Computed values

ordered Si$_{1.5}$Ge$_{1.5}$N$_{4}$ in R$\bar{3}$m by HISS+SOC => isotropic aggregate V$_{S}$ 6.581 km s⁻¹, Debye temperature (elastic) 1048 K
Br3 Cl1 Fr6 H2 in Cm by PET-MAD-S 1.6+D3(BJ) (machine-learned potential) => isotropic aggregate V$_{S}$ 0.999 km s⁻¹, Debye temperature (elastic) 96.21 K
Bi1 Ge2 P3 Zn2 in C2 by PBEsol => isotropic aggregate V$_{S}$ 2.693 km s⁻¹, Debye temperature (elastic) 317.8 K
Cs2 Pd1 S2 in Immm by PBEsol => isotropic aggregate V$_{S}$ 1.714 km s⁻¹, Debye temperature (elastic) 188.0 K
Al1 C1 Ga1 La1 Mn2 in P4mm by PBEsol => isotropic aggregate V$_{S}$ 3.904 km s⁻¹, Debye temperature (elastic) 525.8 K
As1 La2 Pt2 Sb1 in C2/m by PBEsol => isotropic aggregate V$_{S}$ 1.953 km s⁻¹, Debye temperature (elastic) 228.6 K
In6AsP2Sb3 in C2/m by PET-MAD-S 1.6 (machine-learned potential) => isotropic aggregate V$_{S}$ 1.917 km s⁻¹, Debye temperature (elastic) 219.3 K
Al2 S1 Te2 in P1 by PBEsol => isotropic aggregate V$_{S}$ 2.125 km s⁻¹, Debye temperature (elastic) 232.8 K
MgZnGa4O8 in F-43m by PBEsol => isotropic aggregate V$_{S}$ 3.750 km s⁻¹, Debye temperature (elastic) 571.5 K
Ir1 Mo1 Rh1 V1 in Pmmm by HSE06 => isotropic aggregate V$_{S}$ 3.389 km s⁻¹, Debye temperature (elastic) 468.5 K
Co5 Cu6 Pt1 in P$\bar{6}$2m by MACE-MPA-0 (machine-learned potential) => isotropic aggregate V$_{S}$ 2.649 km s⁻¹, Debye temperature (elastic) 386.6 K
Al2 Cd1 N8 P2 Zn3 in P1 by PBEsol => isotropic aggregate V$_{S}$ 4.285 km s⁻¹, Debye temperature (elastic) 644.1 K
Al2 Ba1 S4 in Cccm by PBEsol => isotropic aggregate V$_{S}$ 2.559 km s⁻¹, Debye temperature (elastic) 290.6 K
Cd1 Se2 Sn1 in P4/mmm by PET-OMAD-S (machine-learned potential) => isotropic aggregate V$_{S}$ 1.947 km s⁻¹, Debye temperature (elastic) 224.5 K
B33 HfNi in Cmcm by PBEsol => isotropic aggregate V$_{S}$ 1.651 km s⁻¹, Debye temperature (elastic) 222.6 K
O8 Pb1 Si2 Sn1 in C2/m by PBEsol => isotropic aggregate V$_{S}$ 3.959 km s⁻¹, Debye temperature (elastic) 603.6 K
O1 Pb2 Sn1 Sr1 in P4/mmm by PBEsol => isotropic aggregate V$_{S}$ 1.917 km s⁻¹, Debye temperature (elastic) 217.3 K
Ag2 K1 Rb1 Te4 Zr1 in P2 by PBEsol => isotropic aggregate V$_{S}$ 1.397 km s⁻¹, Debye temperature (elastic) 144.9 K
Ti6Nb2CN in Fm-3m by PET-OMat-S (machine-learned potential) => isotropic aggregate V$_{S}$ 3.211 km s⁻¹, Debye temperature (elastic) 435.9 K
Cd1 Pb1 Se2 Te2 Zn2 in Cm by PBEsol => isotropic aggregate V$_{S}$ 1.283 km s⁻¹, Debye temperature (elastic) 143.5 K
Au1 B1 Hg2 S2 Se2 in Pmn2$_{1}$ by PBEsol => isotropic aggregate V$_{S}$ 1.573 km s⁻¹, Debye temperature (elastic) 188.5 K
Bi1 O6 Sr2 Y1 in C2/m by PBEsol => isotropic aggregate V$_{S}$ 3.085 km s⁻¹, Debye temperature (elastic) 417.9 K
Cr3 Rb3 S4 Se2 in P1 by MACE-MPA-0 (machine-learned potential) => isotropic aggregate V$_{S}$ 2.580 km s⁻¹, Debye temperature (elastic) 300.1 K
Al3 In4 N7 in R3m by PBEsol => isotropic aggregate V$_{S}$ 3.447 km s⁻¹, Debye temperature (elastic) 484.9 K
As1 O8 Sc2 Ta1 in Cmmm by HISS => isotropic aggregate V$_{S}$ 4.449 km s⁻¹, Debye temperature (elastic) 663.5 K
Al3 Hf1 Ir3 Mg3 Zr2 in Imm2 by PBE0 => isotropic aggregate V$_{S}$ 2.824 km s⁻¹, Debye temperature (elastic) 369.8 K
Au4 La3 Y3 Zn2 in I4/mmm by MACE-MPA-0 (machine-learned potential) => isotropic aggregate V$_{S}$ 1.508 km s⁻¹, Debye temperature (elastic) 172.3 K
Eu1 Ga1 Rh1 in P4/nmm by r²SCAN => isotropic aggregate V$_{S}$ 1.911 km s⁻¹, Debye temperature (elastic) 225.9 K
Mg2 S1 Te2 Zn1 in Imm2 by PBEsol+D3 => isotropic aggregate V$_{S}$ 1.778 km s⁻¹, Debye temperature (elastic) 199.2 K
Co2 Fe1 Ge8 Ni1 in Immm by HSE06 => isotropic aggregate V$_{S}$ 2.774 km s⁻¹, Debye temperature (elastic) 362.9 K
Cd1 I1 O2 Sb1 in P2$_{1}$/m by HSE06 => isotropic aggregate V$_{S}$ 1.557 km s⁻¹, Debye temperature (elastic) 189.1 K
Fr3CsBr4Cl4 in Amm2 by r²SCAN => isotropic aggregate V$_{S}$ 1.077 km s⁻¹, Debye temperature (elastic) 101.5 K